Formula & Symmetry & Functional & Depth of the self-trapped hole's level [eV] & Hole self-trapping energy [eV] \\
\hline
Ba3(PO4)2 & R-3m & r²SCAN & 2.20 & 0.87 \\
K3TmV2O8 & P-3m1 & r²SCAN & 1.88 & 0.77 \\